| Compound | Space group | Case | Theory | Result |
|---|---|---|---|---|
| PtV2S6 | C2/m | at 6 GPa | HSE06+D3(BJ) | electronic density of states near the Fermi level (within about 0.2 eV) 0.109 states/eV per atom |
| VPtAl | P6_3/mmc, #194 | fixed MnPtAl cell | vdW-DF-cx | electronic density of states near the Fermi level (within about 0.2 eV) 1.118 states/eV per atom; maximum atom-resolved spin moment 0.001 μ_B |